Calculated properties

## InAs [F-43m], Y replacing In at the coherent twin interface with (111) twin plane, rotational twin, charge state 0
r2SCAN results
remark: not checked against measurements
segregation energy (on the site nearest the fault plane, negative if bound): -0.057 eV
change in the fault energy per 1% of sites (estimated for a dilute random solution): -1.1 mJ/m²

## Ge [Fd-3m], As_Ge at the ISF on the (111) plane, defect charge 0, associated charge carrier included, high-doping limit
HSE06 on r²SCAN geometries (VASP) results
remark: not checked against measurements; the cell has little or no gap
segregation energy (on the site nearest the fault plane, negative if bound): -0.053 eV

## AlN [P6_3mc], iron on the aluminum site at the (10-10) inversion domain boundary (IDB*), charge state 0
PBEsol on r²SCAN geometries results
remark: not checked against measurements
segregation energy (on the site nearest the fault plane, negative if bound): -0.030 eV

## Ti [P63/mmc], Re on Ti's site at the I2 stacking fault on (0001)
PBEsol on r²SCAN geometries results
remark: not checked against measurements; a lower structure may be missing
segregation energy (on the site nearest the fault plane, negative if bound): -0.124 eV

## Ru [Fm-3m], Ca_Ru at the ISF on the (111) plane
r²SCAN (VASP) results
remark: not checked against measurements; the reference site may not be converged
segregation energy (on the site nearest the fault plane, negative if bound): 0.848 eV
segregation energy (on the lowest site near the fault, negative if bound): -0.131 eV

## ZnO [P6_3mc], mercury on the zinc site at the (10-10) inversion domain boundary (IDB*), charge state 0
r2SCAN results
remark: not checked against measurements
segregation energy (on the site nearest the fault plane, negative if bound): -0.089 eV

## Si [Fd-3m], Se replacing Si at the coherent twin interface with (111) twin plane, charge state 0
HSE06 on r²SCAN geometries (VASP) results
remark: not checked against measurements
segregation energy (on the site nearest the fault plane, negative if bound): 0.027 eV
segregation energy (on the lowest site near the fault, negative if bound): -0.146 eV

## SiC [P6_3mc], interstitial hydrogen at a (0001) single Shockley-type stacking fault, (3,1) in Zhdanov notation,, polytype 4H, Zhdanov numbers along the outward normal of the Si face, net charge +1
r²SCAN (VASP) results
remark: not checked against measurements; a relaxation didn't converge; uncertain by about 0.005 eV from the potential step across the fault
segregation energy (on the lowest site in or beside the fault, negative if bound, from the side of the polar fault on which the guest's energy is lower): 0.004 eV

## C in place of one Si atom 2.1 Å below the Sc-terminated ScSi(010) surface, axes c < a < b
rev-vdW-DF2 results
remark: this method missed its lab check on pure metals; reference state: run without spin, though it may be magnetic
segregation energy (from the like site 5.4 Å deep, negative if this site is favored): 0.01 eV

## Mo [Im-3m], S on Mo's site at the top of the slip by 1/2[1-11] on (110)
RPBE on r²SCAN geometries results
remark: not checked against measurements; the reference site may not be converged
segregation energy (on the site nearest the fault plane, negative if bound): -1.085 eV

## GaSb [F-43m], Sb vacancy at an intrinsic stacking fault on the (111) plane, charge state +1
r2SCAN results
remark: not checked against measurements
segregation energy (on the site nearest the fault plane, negative if bound, from the side of the polar fault on which the guest's energy is lower): -0.067 eV

## Cu [Fm-3m], gold at a substitutional copper site at the extrinsic stacking fault on the (111) plane
PBEsol on r²SCAN geometries results
remark: not checked against measurements
segregation energy (on the site nearest the fault plane, negative if bound): -0.007 eV
segregation energy (on the lowest site near the fault, negative if bound): -0.010 eV

## MoSi2 [I4/mmm], Zr on Mo's site at the stacking fault on (110), with a shift of 1/4[1-11]
PBEsol on r²SCAN geometries results
remark: not checked against measurements
segregation energy (on the site nearest the fault plane, negative if bound): -0.166 eV
segregation energy (on the lowest site near the fault, negative if bound): -0.239 eV

## Ir [Fm-3m], La_Ir at the ISF on the (111) plane
r2SCAN results
remark: not checked against measurements
segregation energy (on the site nearest the fault plane, negative if bound): -0.497 eV

## Rh [Fm-3m], Sb substituting for Rh at the unstable stacking fault for 1/6[11-2] slip on (111)
RPBE on r²SCAN geometries results
remark: not checked against measurements
segregation energy (on the site nearest the fault plane, negative if bound): -0.188 eV

## CoSi(100) slab with one Cu atom substituted at the Co site 0.1 Å below its Co/Si-terminated surface
RPBE on rescaled rev-vdW-DF2 geometries results
remark: the same calculation in rev-vdW-DF2 missed its lab check on pure metals
segregation energy (from the like site 4.3 Å deep, negative if this site is favored): -0.89 eV

## W [Im-3m], Be substituting for W at the unstable stacking fault for 1/2[11-1] slip on (112)
RPBE on r²SCAN geometries results
remark: not checked against measurements; the reference site may not be converged
segregation energy (on the site nearest the fault plane, negative if bound): -0.925 eV

## TaSi2 [P6_222], Co replacing Ta at a stacking fault with (0001) fault plane, displacement vector 1/6[2-1-10]
RPBE on r²SCAN geometries results
remark: not checked against measurements; the guest's magnetic state differs between sites; this method finds another magnetic state
segregation energy (on the site nearest the fault plane, negative if bound): 0.454 eV
segregation energy (on the lowest site near the fault, negative if bound): -0.169 eV

## Mn substituting for one Ta atom in the first layer of the Ta(110) surface
BEEF-vdW on rescaled rev-vdW-DF2 geometries results
remark: the same calculation in rev-vdW-DF2 missed its lab check on pure metals; a lower magnetic state may have been missed; reference state: a lower magnetic state may have been missed
segregation energy (from the like site 4.6 Å deep, negative if this site is favored): 0.05 eV

## Re [P6_3/mmc], Sb solute atom at an Re lattice site near the I2 SF on (0001)
PBEsol on r²SCAN geometries results
remark: not checked against measurements; the reference site may not be converged
segregation energy (on the site nearest the fault plane, negative if bound): 0.026 eV
segregation energy (on the lowest site near the fault, negative if bound): -0.089 eV

## Al [Fm-3m], Pd_Al at the ISF on the (111) plane
RPBE on rescaled r²SCAN geometries (VASP) results
remark: not checked against measurements
segregation energy (on the site nearest the fault plane, negative if bound): 0.055 eV
segregation energy (on the lowest site near the fault, negative if bound): -0.047 eV

## C [Fd-3m], In_C at the ISF on the (111) plane, charge state -1
PBEsol on rescaled r²SCAN geometries (VASP) results
remark: not checked against measurements
segregation energy (on the site nearest the fault plane, negative if bound): -0.955 eV

## Hf [P6_3/mmc], Si solute atom at an Hf lattice site near the I2 SF on (0001)
RPBE on r²SCAN geometries results
remark: not checked against measurements
segregation energy (on the site nearest the fault plane, negative if bound): -0.291 eV

## CdS [P6_3mc], In solute atom at an Cd lattice site near the I2 SF on (0001), charge state +1
PBEsol on r²SCAN geometries results
remark: not checked against measurements
segregation energy (on the site nearest the fault plane, negative if bound, from the side of the polar fault on which the guest's energy is lower): 0.043 eV
segregation energy (on the lowest site near the fault, negative if bound, from the side of the polar fault on which the guest's energy is lower): 0.010 eV

## substitutional Mo on the Ni site 0.7 Å below the Ni-terminated δ-Ni2Si(100) surface, b < a < c setting
rev-vdW-DF2 results
remark: this method missed its lab check on pure metals
segregation energy (from the like site 3.8 Å deep, negative if this site is favored): 0.51 eV

## InN [P6_3mc], Ti replacing In at the I1 fault, (0001) plane,, charge state +1
PBEsol on r²SCAN geometries results
remark: not checked against measurements
segregation energy (on the site nearest the fault plane, negative if bound, from the side of the polar fault on which the guest's energy is lower): 0.049 eV
segregation energy (on the lowest site near the fault, negative if bound, from the side of the polar fault on which the guest's energy is lower): 0.008 eV

## ZnSe [F-43m], Br replacing Se at the coherent twin interface with (111) twin plane, rotational twin, charge state +1
PBEsol on r²SCAN geometries results
remark: not checked against measurements
segregation energy (on the site nearest the fault plane, negative if bound, from the side of the polar fault on which the guest's energy is lower): -0.013 eV

## ZnTe [F-43m], Hg replacing Zn at the coherent twin interface with (111) twin plane, rotational twin, charge state 0
r2SCAN results
remark: not checked against measurements
segregation energy (on the site nearest the fault plane, negative if bound): -0.015 eV
change in the fault energy per 1% of sites (estimated for a dilute random solution): 0.0 mJ/m²

## RhAl [Pm-3m], substitutional Ta on the Rh sublattice at an anti-phase boundary on (110), 1/2[1-11] translation, with the structure then moved off ideal parallel to the fault plane
PBEsol on r²SCAN geometries results
remark: not checked against measurements; the guest's magnetic state differs between sites; this method finds another magnetic state
segregation energy (on the site nearest the fault plane, negative if bound): -1.040 eV

## TiSi2 [Fddd], Se replacing Si at a stacking fault with (001) fault plane, R = 1/4[110], b < a < c setting
r2SCAN results
remark: not checked against measurements
segregation energy (on the site nearest the fault plane, negative if bound): -0.191 eV

## In in place of one Si atom 2.7 Å below the Si-terminated IrSi(011) surface, axes b < a < c
RPBE on rescaled rev-vdW-DF2 geometries results
remark: the same calculation in rev-vdW-DF2 missed its lab check on pure metals; reference state: a whole plane shifted sideways, so it may depend on the slab's size
segregation energy (from the like site 4.5 Å deep, negative if this site is favored): -0.17 eV

## NiSi(111) slab with one Zr atom substituted at the Ni site 0.3 Å below its Ni/Si-terminated surface, shortest axis b, longest axis c, zirconium relaxes out of the lattice site
r²SCAN+rVV10 on rescaled rev-vdW-DF2 geometries results
remark: the same calculation in rev-vdW-DF2 missed its lab check on pure metals; a host atom moved far off its site; reference state: metastable, as a structure with a displaced host atom lies lower
segregation energy (from the like site 4.0 Å deep, negative if this site is favored): -2.52 eV